{"compound": "Ge6 Nb1 V1 Zr1", "space_group": "P2", "method": "WC", "remark": "doubtful: it includes the strain energy of another functional's geometry", "enthalpy of mixing ΔH_mix from the C222 end members Zr2VGe6 and Nb2VGe6 [meV atom⁻¹]": -4.256}